crystal	system	method	remark	piezoelectric coupling coefficient kt^2 [%]
As-doped wurtzite Al0.67Sc0.33N (8.33% anion substitution)	stress-free, one quasi-random Al32Sc16N44As4 cell	DFT (PBEsol)	the same calculation in r2SCAN+rVV10 missed its lab check	9.5
ZnO (wurtzite), Sn content 2.08% of cation sites, compensating cation vacancies 2.08% of cation sites	stress-free, one quasi-random Zn46SnO48 cell	DFT (LDA)	not checked against measurements; the gap is narrow, which makes responses unsure	10.0
Zn0.67Mg0.33O (wurtzite), Sc content 8.33% of cation sites, compensating cation vacancies 4.17% of cation sites	stress-free, one quasi-random Zn26Mg16Sc4O48 cell	r2SCAN+rVV10	not checked against measurements; functionals disagree widely	36.7